First-principles data

Formula & Space group & Method & Onset of direct absorption at 1 per μm [eV] & Calculated onset above band gap [eV] & Onset of direct absorption at 10 per μm [eV] & Direct absorption at 589 nm [per μm] & Efficiency of an ideal solar cell 0.5 μm thick by direct absorption [%] \\
\hline
C10H13N5O4 & P21 & r2SCAN+rVV10 shifted to the HSE06 gap & 4.75 & 0.02 & 4.75 & 0.00 & 0.0 \\
CaAg2CuF6 & P2_1/c & r2SCAN shifted to the HSE06 gap & 4.13 & 0.16 & 7.37 & 0.00 & 0.0 \\